Simulation summary

LaAlO3 [Imma] was studied in HSE06@PBE, where its computed electronic band gap equals 5.60 eV. Experiment gives LaAlO3 (perovskite) a band gap of 5.6 eV (d-state bandgap). CrMn2S3 [C2/m] was studied in MACE-MPA-0 (machine-learned potential), where its formation energy from the elements equals -0.52 eV per atom. Within PBE+U, triclinic SnB<sub>2</sub>CrO<sub>6</sub> [P-1, No. 2] is found to have a largest local magnetic moment (spin contribution) of 3.010 Bohr magnetons. Within DFT-LDA, Ge3Si2C [Imm2] is found to have an average volume per atom of 17.1 Å³ per atom. trigonal Nb<sub>2</sub>ZrCN<sub>2</sub> [P3m1, No. 156] was studied in PET-OMAD-S (machine-learned potential), where its single-crystal elastic constant C44 equals 171.3 GPa, its VRH Poisson's ratio equals 0.288, its polycrystalline longitudinal sound velocity equals 7.476 km/s, its transverse elastic wave velocity in the polycrystal equals 4.076 km/s and its Debye temperature from elastic wave velocities equals 606.0 K. diopside (MgCaSi<sub>2</sub>O<sub>6</sub>) was studied in GGA-PBEsol, where its computed electronic band gap equals 5.07 eV. Within PET-OMat-S (machine-learned potential), orthorhombic In<sub>3</sub>P<sub>2</sub>As [Imm2, No. 44] is found to have an average volume per atom of 27.5 Å³ per atom. Within GGA-PBEsol, monoclinic GaTlSeTe [Cm, No. 8] is found to have a ρ of 6.958 g/cm³, an average nearest-neighbor distance ⟨d<sub>NN</sub>⟩ of 2.641 angstrom, a unit cell dimension a of 19.25 angstrom, a unit cell dimension b of 4.070 angstrom, a c-axis lattice parameter of 9.092 angstrom and an angle between the a and c axes of the conventional cell of 104.9 degrees. Within GGA-PBE, B2 RuTi is found to have a near-Fermi-level density of states (DOS, window half-width ≈ 0.2 eV) of 0.257 states/eV per atom and a Fermi velocity averaged over the Fermi surface of 7.087 10⁵ m/s. monoclinic NiTi<sub>2</sub>ZrSi<sub>4</sub> [Pm, No. 6] was studied in DFT-LDA, where its near-Fermi-level density of states (DOS, window half-width ≈ 0.2 eV) equals 0.585 states/eV per atom. hexagonal Ga<sub>4</sub>N<sub>3</sub>P [P-6m2, No. 187] was studied in HSE06@PBE, where its computed electronic band gap equals 0.96 eV. Within r²SCAN, a sheet of InS is found to have a computed minimum direct energy gap of 2.646 eV. Within PET-OMAD-S (machine-learned potential), HfSnO4 [Pmmm] is found to have an average volume per atom of 12.3 Å³ per atom. Within MACE-MPA-0 (machine-learned potential), monoclinic ZrSi<sub>3</sub>C<sub>2</sub>Ge<sub>2</sub> [Cm, No. 8] (remark: without LO-TO splitting) is found to have a highest-frequency Γ mode without LO–TO splitting of 689 cm-1. trigonal ordered Ta<sub>0.75</sub>Nb<sub>0.25</sub>Al<sub>2</sub> [P3m1, No. 156] was studied in PET-OMat-S (machine-learned potential), where its lowest zone-center optical phonon frequency (negative if imaginary) equals 88.67 cm-1. Within GGA-PBE, tetragonal HfVCN [P4/mmm, No. 123] (on the lattice of TiHfCN) is found to have an average nearest-neighbor distance ⟨d<sub>NN</sub>⟩ of 2.205 angstrom and a mean V-site bond distance (CN = 6) of 2.235 angstrom.